First-principles data

wurtzite HgTe, at the lattice parameters of CdTe by r2SCAN meta-GGA → computed band gap 0.00 eV [expt.: unstrained HgTe (F-43m): band gap = 0.0 eV (300 K)]
FePt₃Co₁₂ (P4/mmm) by EAM (force field) → volume 11.7 Å³ per atom
V₅In (Cmmm) by HSE06 hybrid DFT → elastic Debye temperature 478.4 K
CaLaGdCu6 (P6/mmm) by HSE06 hybrid DFT → density of states within about 0.4 eV of the Fermi level 0.477 states/eV per atom, spin polarisation near the Fermi level 6.92 %, largest spin moment on one atom 7.266 μB
beta-Cr₂N (P3̄1m) by MACE-MPA-0 (machine-learned potential) → elastic constant C44 146.6 GPa, Poisson's ratio (Hill average) 0.317, longitudinal speed of sound in a polycrystal 7.683 km/s, transverse speed of sound in a polycrystal 3.979 km/s, elastic Debye temperature 629.6 K
Co₄PtPd₂Ni₃ (P4mm), pressure: 5 GPa by DFT (PBEsol) → lattice constant a 2.566 Å, lattice constant c 17.65 Å, density 11.71 g/cm³, mean distance to the nearest neighbour 2.469 Å, shortest distance from Pt to its first shell of neighbours 2.566 Å, longest distance from Pt to its first shell of neighbours 2.796 Å
V₃Co (Pm3̄n) by DFT-LDA → density of states within about 0.2 eV of the Fermi level 0.812 states/eV per atom
AlB₄N₅ (I4̄) by DFT (PBEsol) → elastic constant C13 198.8 GPa, elastic constant C33 615.7 GPa, elastic constant C44 328.9 GPa, Poisson's ratio (Hill average) 0.182, Vickers hardness (empirical estimate) 40.56 GPa, longitudinal speed of sound in a polycrystal 14.08 km/s